Computed values

| formula | symmetry | case | method | result |
|---|---|---|---|---|
| RhAg₃Zn₄ | #123 | - | DFT-r2SCAN | permittivity at 633 nm (ε1) -14; permittivity at 633 nm (ε2) 9.8 |
| Y₂GeO₅ (yttrium oxyorthogermanate) | #62 | - | DFT-r2SCAN | electron density of states mass 0.48 m_e; effective density of conduction states at 300 K 8.5e+18 per cm³; distance to the next conduction band 0.46 eV; hole mass 3.0 m_e; hole density of states mass 11 m_e; effective density of valence states at 300 K 9e+20 per cm³ |
| Mg15In | P-6m2 | - | DFT-r2SCAN | electrons per atom (filled shells, In 5s) 1.7; band centre from the Fermi level (filled shells, In 5s) -5.72 eV; electrons per atom (filled shells, In 5p) 3.7; band centre from the Fermi level (filled shells, In 5p) -2.77 eV |
| CaThP2 | R-3m | - | r2SCAN+rVV10 shifted to the HSE06 gap | refractive index at 589 nm (across c) 3.58; refractive index at 589 nm (along c) 3.21 |
| Sr2InUO6 | P21/c | - | r2SCAN+U | formation energy -3.10 eV per atom |
| Ni₂N (dinickel nitride) | #123 | - | DFT-r2SCAN | field gradient Vzz (N) -2.54 ×10²¹ V/m²; field gradient's asymmetry (N) 0.00; quadrupole coupling size (N) 1.26 MHz; highest NQR line (N) 0.942 MHz |
| La₆Rh₂PtN | #146 | - | DFT-r2SCAN | states at the Fermi level 0.80 per eV per atom |
| Cu₆TiGeS₈ | #216 | - | DFT-r2SCAN | elastic constant (C11) 104 GPa; elastic constant (C12) 76.9 GPa; elastic constant (C44) 32.3 GPa |
| K₂TcBr₂Cl₄ | #12 | - | r2SCAN+rVV10 | electron density of states mass 4.0 m_e; effective density of conduction states at 300 K 2e+20 per cm³; distance to the next conduction band of its spin 0.03 eV; hole mass 2.6 m_e; hole density of states mass 3.8 m_e; effective density of valence states at 300 K 1.9e+20 per cm³ |
| Cs2SrSnCl6 | Fm-3m | 119Sn Mössbauer spectrum | r2SCAN+rVV10 | isomer shift against CaSnO3 or SnO2 (Sn) 4.44 mm/s; quadrupole splitting (Sn) 0.00 mm/s |
| Rb3SrMn2F9 | P-3m1 | - | DFT-HSE06 | computed band gap 5.15 eV |
| YMg₂Ni₂ | #139 | - | DFT-r2SCAN | nearest neighbours (Ni–Ni) 2.24 Å; nearest neighbours (Mg–Ni) 2.64 Å; nearest neighbours (Y–Ni) 3.04 Å |
| RbNaTiBr₆ | #149 | - | r2SCAN + SOC | valence spin splitting 49 meV; conduction spin splitting 0.00 meV |
| CuAuF₄ | #2 | - | DFT-r2SCAN | elastic constant (C45) -6.2 GPa; elastic constant (C46) 0.9 GPa; elastic constant (C56) -0.2 GPa |
| Sc₈ZnGa₂ | #12 | - | DFT-r2SCAN | states at the Fermi level 0.66 per eV per atom |
| Ba₂Pd₅Ga₃ | #72 | - | DFT-r2SCAN | computed band gap 0.00 eV |
| Sr₂MgAu₄Al₃ | #115 | - | DFT-r2SCAN | elastic constant (C11) 107 GPa; elastic constant (C12) 47.9 GPa; elastic constant (C13) 67.9 GPa; elastic constant (C33) 91.5 GPa; elastic constant (C44) 24.8 GPa; elastic constant (C66) 19.1 GPa |
| CaLaCu₂Ge₄ | #38 | - | DFT-r2SCAN | reflectance (450 nm) 48 %; reflectance (550 nm) 49 %; reflectance (633 nm) 53 %; reflectance (650 nm) 53 % |
| C24H40N2Si2 | P-1 | - | r2SCAN+rVV10 shifted to the HSE06 gap | onset of direct absorption at 1 per μm 4.42 eV; computed onset above band gap 0.16 eV; onset of direct absorption at 10 per μm 4.45 eV; direct absorption at 589 nm 0.00 per μm; efficiency of an ideal solar cell 0.5 μm thick by direct absorption 0.0 % |
| Li2AgCaF8 | C2/m | - | DFT-r2SCAN | electron mass (along a) 2.0 m_e |
| dhcp Pd | P63/mmc | - | DFT-r2SCAN | formation energy 0.01 eV per atom |
| Ca₂ZrPt₄Ga₃ | #115 | - | DFT-r2SCAN | electrons per atom (filled shells, Zr 4d) 3.0; band centre from the Fermi level (filled shells, Zr 4d) -2.80 eV; electrons per atom (filled shells, Pt 5d) 9.0; band centre from the Fermi level (filled shells, Pt 5d) -3.78 eV; electrons per atom (filled shells, Ga 4s) 1.3; band centre from the Fermi level (filled shells, Ga 4s) -6.96 eV |
| SrBi₂S₄ | #166 | - | r2SCAN+rVV10 shifted to the HSE06 gap | refractive index at long wavelengths 2.94; electronic permittivity 8.67; refractive index at 589 nm 3.36; birefringence at long wavelengths 0.229; birefringence at 589 nm 0.330; onset of direct absorption at 1 per μm 2.16 eV |
| LaCoAl₄ | #63 | - | DFT-r2SCAN | mean Bader charge (La) 1.21 e; mean Bader charge (Co) -3.58 e; mean Bader charge (Al) 0.59 e |